GGA-PBE run on Mg3Hg3As2P (P-6, #174) finished: volume = 22 A^3/atom
r²SCAN run on SnGeSi2O8 (P3, #143), at 6 GPa finished: electron band mass = 0.54 m0
optB88-vdW run on Ga3B3N4Sb2 (P3m1) (remark: doubtful: it includes the strain energy of another functional's geometry) finished: heat of formation = 0.3 eV/atom
GGA-PBE run on CdZn3S2Se2 (P3m1), -1.2% biaxial strain in the (0001) plane finished: harmonic mean of the directional hole effective masses = 0.333 m0, strain energy = 2.614 meV per atom, avg. in-plane stress (+ = tension) = -1.369 GPa
GGA-PBE run on Al3As2Sb (P3m1, #156) finished: calculated bandgap = 0.7 eV
SevenNet-0 (machine-learned potential) run on intermetallic AgCu5Sn2 (Pm, #6), +0.5% biaxial strain in the (001) plane finished: strain energy = 0.232 meV per atom, avg. in-plane stress (+ = tension) = 0.493 GPa
GGA-PBEsol run on Cu2AuIn (F-43m), at 12 GPa (remark: without LO-TO splitting) finished: highest Γ-point phonon frequency = 195 1/cm
PBEsol+D3 run on GaAl3N4 (P-4m2), at 10 GPa finished: volume = 10 A^3/atom
GGA-PBE run on zinc-blende GaN (F-43m), +3% biaxial strain in the (110) plane finished: calculated bandgap = 1.3 eV; vs experiment: unstrained GaN (zincblende, F-43m): band gap 3.3 eV (0 K, direct)
r²SCAN run on intermetallic IrPt4Al7 (P2/m, #10), at 16 GPa finished: mean density of states in a window of roughly ±0.4 eV centred on E_F = 0.279 states/eV per atom
rev-vdW-DF2 run on tantalum tungsten sulfide TaW3S8 (Pmm2, #25), -3% biaxial strain in the (010) plane finished: volume = 17 A^3/atom
RPBE+D3 run on ordered GaTe0.5Se0.5 (R3m, #160) finished: volume = 28 A^3/atom